sinoite (disilicon dinitride oxide), Sc on the Si site (ScSi), most stable geometry for each charge state | r²SCAN (remark: the supercell may bias an open shell's anisotropy; not checked against measurements) | slope of the defect formation energy versus biaxial strain in the (001) plane (tensile positive) for charge state 0 -202 meV/% | slope of defect formation energy vs. axial tensile strain, uniaxial stress in the [100] direction, q = 0 -132 meV/%
normal Si-Si bond near the interface between SiO2 and Si0.75Ge0.25(001) strained to the Si lattice constant, 1.6 Å into the Si0.75Ge0.25 from interface 1, total charge 0, reaction: Si-Si + H2S → Si-SH + H-Si | RPBE (remark: one path at one site in one model; an end point may not be fully relaxed; the reactants have a lower arrangement; not checked against measurements) | E_IS − E(site⁰) − E(H2S, gas) 1.67 eV